| Compound | Space group | System | Functional | Remark | Result |
|---|---|---|---|---|---|
| In₆GaAs₂Sb₅ | R3m | Al-on-In substitution (site 4 of 6), 4.17% Al doping | r2SCAN+D4 | - | calculated energy separation between the highest filled and lowest empty states 0.000 eV |
| LaYO₂ | R3̄m | - | HSE12 | - | calculated energy separation between the highest filled and lowest empty states 0.000 eV |
| Li₇TaO₆ | R3 | Pt-on-Li substitution (site 1 of 3), 1 in every 28 substituted | mBEEF | - | calculated energy separation between the highest filled and lowest empty states 1.128 eV |
| MoZnInF₆ | P312 | neutral Cu interstitial, supercell size: 27 atoms | DD-RSH-CAM | - | calculated energy separation between the highest filled and lowest empty states 2.065 eV; net spin magnetization integrated over the cell 10 μ_B; highest spin moment of any atom 2.058 μ_B |
| Sr₂FeNbO₆ | P2₁/c | neutral antisite Sr on the Nb sublattice, supercell size: 40 atoms | SCAN+rVV10 | not the ground state | calculated energy separation between the highest filled and lowest empty states 0.102 eV |
| InAlO₂ | R3̄m | neutral In-site vacancy, supercell size: 28 atoms | HSE | - | calculated energy separation between the highest filled and lowest empty states 0.000 eV |
| B20 RuSi | - | Te-on-Si substitution, 1 in every 16 substituted | vdW-DF3-opt2 | - | calculated energy separation between the highest filled and lowest empty states 0.000 eV |
| Sc₇NiCl₁₂ | R3̄ | - | HSE | - | calculated energy separation between the highest filled and lowest empty states 1.095 eV; highest spin moment of any atom 0.659 μ_B |
| Nb₂CSTe | P3m1 | Sb-on-Te substitution, 1 in every 7 substituted | DFT-LDA | - | calculated energy separation between the highest filled and lowest empty states 0.000 eV |
| Hg₃SSeTe | Imm2 | neutral Hg-site vacancy (next to 2 S and 2 Se), supercell size: 30 atoms | mBEEF | - | calculated energy separation between the highest filled and lowest empty states 0.000 eV |
| Hg₄S₂SeTe | I4̄2m | I-on-Te substitution, 1 in every 4 substituted | GGA-PBEsol | - | calculated energy separation between the highest filled and lowest empty states 0.000 eV |
| InAl₇N₈ | Cm | neutral N self-interstitial, supercell size: 32 atoms | HSE | - | calculated energy separation between the highest filled and lowest empty states 2.004 eV; net spin magnetization integrated over the cell 1 μ_B; highest spin moment of any atom 0.401 μ_B |
| Sn₇Ge₉ | P1 | Sb-on-Ge substitution (site 9 of 9), 1 in every 18 substituted | GGA-PBEsol | - | calculated energy separation between the highest filled and lowest empty states 0.000 eV |
| Y₆ScGaN₈ | P2/m | neutral N self-interstitial, supercell size: 32 atoms | r²SCAN | - | calculated energy separation between the highest filled and lowest empty states 0.000 eV |
| In2Ga2BAs5 | Cm | - | DFT-LDA | - | calculated energy separation between the highest filled and lowest empty states 0.035 eV |
| Cs₂FeNiC₆N₆ | Fm3̄m | - | DFT-LDA | - | calculated energy separation between the highest filled and lowest empty states 1.452 eV |